Calculations on hexagonal diamond Si (P63/mmc) (-2.4% biaxial strain in the (11-20) plane) with SCC-DFTB (tight binding) yield a total energy per atom referenced to zero strain of 15.92 meV atom⁻¹ and a mean in-plane stress (negative in compression) of -5.318 GPa.